Simulation summary

[HISS] SiO₂ on Si₀.₇₅Ge₀.₂₅(001) pseudomorphic to Si, Si dangling bond (backed by two Si and one Ge, a centre of the Pb family) with B in place of the Si near the interface, depth in Si₀.₇₅Ge₀.₂₅ = 0.9 Å, relative to interface 1 (remark: one site in one model; not checked against measurements): passivation reaction energy (negative if exothermic) exchanging atoms with α-rhombohedral B and Si (Fermi level at mid-gap of Si0.75Ge0.25) = 0.12 eV
[r2SCAN meta-GGA] a Si dangling bond (backed by two Si and one O) with B in place of the Si near the interface of Al2O3 on Si(001), 0.6 Å into the Si from interface 1, the upper (001) face of Si against Al2O3 (remark: one site in one model; not checked against measurements): passivation reaction energy (negative if exothermic) exchanging atoms with α-rhombohedral B and Si (Fermi level at mid-gap of Si) = -0.17 eV